Computed values

SiO2(101) surface (α-cristobalite) bearing 4.9 OH/nm² as single silanols, reaction O-SiH3* + H2O2 → O-SiH2(OH)* + H2O (oxidant's insertion; following O-H* + SiH3(NiPr2) → O-SiH3* + HNiPr2; the grafted Si is bonded to one O of the surface), 1.63 nm² simulation cell | transition-state theory on rev-vdW-DF2//r2SCAN+rVV10 (remark: not checked against measurements) | log10 of the rate constant of crossing the barrier in s⁻¹ (from the adsorbed state, 100 °C) 5.2 | log10 of the rate constant of crossing the barrier in s⁻¹ (from the adsorbed state, 200 °C) 6.5